First-principles data

crystal  symmetry  functional  remark  electron band mass [m_0]
cesium silver oxide (CsAgO2)  Pmmm, No. 47  SCAN  -  0.88
Ca2BiI  R-3m  vdW-DF-cx  -  0.40
InAsS4  I-4  DFT (r2SCAN)  -  0.88
magnesium lead mercury sulfide (Mg3Pb2HgS6)  P3m1, No. 156  DFT-PBEsol  -  0.26
Sr4Se2BrCl3  Cm  DFT-PBEsol  doubtful  0.55
cesium rubidium zinc telluride (CsRbZnTe)  F-43m, No. 216  WC  -  0.30
ScClIBr  C2  rev-vdW-DF2  doubtful  1.62
Sc4S3O5  Cm, No. 8  hybrid DFT (HSE06)  -  1.12
rubidium silver iodide (Rb3AgI4)  Cmmm, No. 65  DFT (r2SCAN)  -  0.36
lanthanum indium sulfide (LaInS3)  Pnma, No. 62  DFT (r2SCAN)  -  1.15
Mg4BiSbN6  Cm  DFT (r2SCAN)  -  0.22
Au2Al2SSe3  C2, No. 5  DFT-PBEsol  -  0.28
In5P2As3  I-4m2  MGGAC  -  0.08
magnesium scandium oxide (MgSc2O4)  Cmce, No. 64  optB88-vdW  -  1.18
InSiTe2S  C2, No. 5  rVV10  doubtful: the gap is so narrow that the bands may be inverted  0.10
SnGeSeTe  R3m, No. 160  DFT (LDA)  -  0.33
strontium bismuth niobium oxide (Sr2BiNbO6)  R-3, No. 148  DFT (r2SCAN)  -  0.54
Ag2ZnSiS2TeSe  Cm, No. 8  hybrid DFT (HSE06)  -  0.18
Ba5SnS6  C2/m  DFT (r2SCAN)  doubtful  0.47
Al5P4Sb  I-4, No. 82  MGGAC  doubtful  0.33
Zn2Cd2SeTe3  Amm2, No. 38  DFT (LDA)  -  0.06
cadmium metastannate  R3c, No. 161  DFT (r2SCAN)  -  0.19
calcium indium lead iodide (CaIn2PbI6)  R3, No. 146  DFT (LDA)  -  0.77
rubidium aluminum bromide (RbAlBr6)  P1, No. 1  DFT-PBEsol  doubtful  1.93